TiZrHfPb3O9 (Cm, #8)
functional: r²SCAN
remark: doubtful: it includes the strain energy of another functional's geometry
energy of mixing from Pb3Zr2TiO9 and Pb3Hf2TiO9 in the Cm structure: 0.346 meV/atom